formula, symmetry, case, theory, volume [Å^3/atom]
Zr4NiSi4, C2/m, -, DFT-r2SCAN, 16.7
ordered Ba0.5Sr0.5Zr0.5Ti0.5O3, F-43m, +4.5% uniaxial strain along [001], DFT-r2SCAN, 13.8